amorphous HfO2 with 6.7×10¹⁴ F atoms/cm², top Hf atom (originally bonded to 5 F and 1 O) carrying 4 CH3 (the surface has 4 F fewer), 1.19 nm² cell / r²SCAN+rVV10 (remark: a state may be metastable; one patch of a glass that a learned potential made; the surface is metastable, as it has a lower form) / Bader net atomic charge (NAC) of Hf: 2.48 e / Σq_Bader over the ligands: -2.29 e / distance the Hf atom is displaced outwards: -0.09 Å / shortest hafnium–surface bond length: 1.97 Å / number of bonds still linking the Hf atom to the surface: 3